Calculated properties

La-doped wurtzite Al<sub>0.75</sub>Sc<sub>0.25</sub>N with La on 16.7% of cation sites, (0001) film, biaxial strain ε = +3%, one quasi-random cation arrangement in an Al<sub>28</sub>Sc<sub>12</sub>La<sub>8</sub>N<sub>48</sub> cell by r2SCAN+rVV10 => ECN(N) 3.4, average first-shell bond length of N 1.988 Å